Simulation summary

Task: estimate the PBEsol ΔSCF on r²SCAN+rVV10 geometries result for a surface Hf atom (bonded to 6 O, and to N of the adsorbate; 1.8 Å below the adsorbate-free surface's top heavy atom) beside intact adsorbed 1,2,4-triazole on OH-terminated m-HfO2(-111) (terminal OH: 2.3 nm⁻², bridging OH: 2.3 nm⁻²) (adsorption density 0.76 nm⁻²) (remark: its lab check passed, but had no case like this; less sure for a transition metal in a compound).
Answer: core-level Hf 4f7/2 binding-energy shift (relative to the substrate's own line) 0.11 eV